compound, space group, system, method, remark, result, experiment
bcc molybdenum, -, -, LAK, -, density of states within about 0.2 eV of the Fermi energy 0.533 states/eV per atom; Fermi velocity averaged over the Fermi surface 8.149 10⁵ m/s; polycrystalline shear modulus in the Voigt-Reuss-Hill approximation 113.0 GPa; modulus of elasticity (Hill average) 293.7 GPa; elastic stiffness coefficient c11 447.8 GPa; elastic stiffness coefficient c12 142.3 GPa, "shear modulus 120 GPa (bcc), Young's modulus 324 GPa (wire), C11 460 GPa (bcc, single crystal, 298 K), C12 168 GPa (single crystal, 298 K)"
CN3V2W2, "Pmm2, No. 25", -, PW91, -, density of states within about 0.2 eV of the Fermi energy 0.308 states/eV per atom, -
AuPb2, "I4/mcm, No. 140", -, WC, -, density of states within about 0.2 eV of the Fermi energy 0.391 states/eV per atom, -
gold, "Fm-3m, No. 225", -, PBE, -, density of states within about 0.2 eV of the Fermi energy 0.292 states/eV per atom; Fermi velocity averaged over the Fermi surface 13.25 10⁵ m/s; polycrystalline shear modulus in the Voigt-Reuss-Hill approximation 18.91 GPa; modulus of elasticity (Hill average) 54.31 GPa; elastic stiffness coefficient c11 155.6 GPa; elastic stiffness coefficient c12 133.6 GPa, "shear modulus 27.5 GPa, Young's modulus 78 GPa (fcc), C11 186 GPa (fcc), C12 157 GPa (single crystal, 298 K, adiabatic)"
hexagonal tungsten carbide, -, on the lattice of WN, PBEsol, -, density of states within about 0.2 eV of the Fermi energy 0.130 states/eV per atom, -
LiPb, P4/mmm, -, r²SCAN, -, density of states within about 0.2 eV of the Fermi energy 0.335 states/eV per atom; Fermi velocity averaged over the Fermi surface 14.12 10⁵ m/s; polycrystalline shear modulus in the Voigt-Reuss-Hill approximation 13.70 GPa; modulus of elasticity (Hill average) 36.41 GPa; elastic stiffness coefficient c44 16.50 GPa; Poisson's ratio (Voigt–Reuss–Hill average) 0.329, -
AuInSn2, "P-3m1, No. 164", -, PBE, -, density of states within about 0.2 eV of the Fermi energy 0.372 states/eV per atom; Fermi velocity averaged over the Fermi surface 9.313 10⁵ m/s; polycrystalline shear modulus in the Voigt-Reuss-Hill approximation 11.85 GPa; modulus of elasticity (Hill average) 32.25 GPa; elastic stiffness coefficient c11 64.93 GPa; elastic stiffness coefficient c12 35.67 GPa, -
F6KNaV, "F-43m, No. 216", +1% biaxial strain in the (001) plane, rSCAN, "doubtful: the run may have ended in a false, metastable or unconverged electronic or spin state", density of states within about 0.2 eV of the Fermi energy 0.826 states/eV per atom; DOS spin polarization near E_F 100 %; largest local spin magnetic moment μ_spin 0.993 Bohr magnetons, -
AgZn, "Pm-3m, No. 221", on the lattice of MnZn, LDA, -, density of states within about 0.2 eV of the Fermi energy 0.215 states/eV per atom; Fermi velocity averaged over the Fermi surface 15.36 10⁵ m/s, -
Ru2Si4TaTi, "P2/m, No. 10", -, r²SCAN, -, density of states within about 0.2 eV of the Fermi energy 0.491 states/eV per atom, -
tantalum disulfide, -, two-dimensional crystal, PW91+SOC, -, density of states within about 0.2 eV of the Fermi energy 0.510 states/eV per atom, -
AgBr4In, "P3m1, No. 156", -, PBE+D3(BJ), -, density of states within about 0.2 eV of the Fermi energy 0.930 states/eV per atom, -
L12 Pt3Zn, "Pm-3m, No. 221", -, LDA, -, density of states within about 0.2 eV of the Fermi energy 0.972 states/eV per atom; Fermi velocity averaged over the Fermi surface 3.817 10⁵ m/s, -
Ge4Ni2PdPt, "Pm, No. 6", -1.2% uniaxial strain along [010], PBEsol, -, density of states within about 0.2 eV of the Fermi energy 0.321 states/eV per atom; longitudinal stress in uniaxial tension (+) or compression (−) -1.091 GPa, -
GeLaPt2Sn, "Pmm2, No. 25", -, PBE, -, density of states within about 0.2 eV of the Fermi energy 0.584 states/eV per atom, -
L10 GaMn, -, +1.5% biaxial strain in the (001) plane, LAK, -, density of states within about 0.2 eV of the Fermi energy 0.593 states/eV per atom; Fermi velocity averaged over the Fermi surface 5.082 10⁵ m/s; DOS spin polarization near E_F -22.96 %; largest local spin magnetic moment μ_spin 3.238 Bohr magnetons, -